DFT results

Task: estimate the PBEsol+D3(BJ) result for triclinic ordered Sn0.75Ge0.25S2 (P1) (remark: doubtful: it relaxed to a cell whose proportions differ from the given one's by over 8%).
Answer: mixing enthalpy with respect to Pna21 SnS2 and Pna21 GeS2 -1.145 meV/atom